Si dangling bond (backed by two Ge and one O) with added NH2 near the interface of HfO2/SiO2 on Si0.75Ge0.25(001) strained to Si, depth 0.4 Å in Si₀.₇₅Ge₀.₂₅, interface 4 = lower (001) Si₀.₇₅Ge₀.₂₅ face meeting SiO₂ | HISS (remark: one site in one model; the site was built around H, so may be tight; a lower structure may be missing; not checked against measurements) | passivation reaction energy (negative if exothermic) exchanging atoms with N2 molecules and H2 molecules (Fermi level at mid-gap of Si0.75Ge0.25) -3.03 eV | passivation reaction energy (negative if exothermic) from NH3, releasing 1/2 H2 (Fermi level at mid-gap of Si0.75Ge0.25) -1.80 eV
an O vacancy with added NH near the interface of amorphous SiO2 on amorphous InGaZnO4 (model 2), 5.7 Å into the amorphous SiO2 from interface 1 | r2SCAN (remark: one site in one model; not checked against measurements) | defect passivation energy versus isolated N₂ and H₂ molecules, negative if exothermic, EF at mid-gap of amorphous InGaZnO₄ -2.48 eV | ΔE_rxn for passivation from NH₃ releasing H₂ (exothermic negative), at mid-gap EF of amorphous InGaZnO₄ -1.49 eV